DFT results

compound, symmetry, method, theoretical smallest direct gap [eV]
C₂O₆SrZn, "R-3, rhombohedral", mBJ, 7.097